{"compound": "Pd(100)/NaCl(100) stack", "method": "r2SCAN+rVV10", "shortest distance across [Å]": 2.56, "interface dipole [eV]": 1.85}
{"compound": "Pd(111)/Rb₂Se(111) stack", "method": "r2SCAN+rVV10", "shortest distance across [Å]": 2.63, "interface dipole [eV]": 4.50}
{"compound": "Fm-3m Co2FeAl(110) on P63/m Si3N4(10-10)", "method": "r2SCAN+rVV10", "shortest distance across [Å]": 2.01, "interface dipole [eV]": -0.624}
{"compound": "P-3m1 Zr5Te6(11-20) on R3m Sb2TeSe2(0001)", "method": "r2SCAN+rVV10", "shortest distance across [Å]": 2.82}